1. Ti2GeO6 [C222, #21]: revPBE (remark: doubtful: it includes the strain energy of another functional's geometry) energy of mixing from TiO2 and GeO2 in the P6222 structure -20.08 meV/atom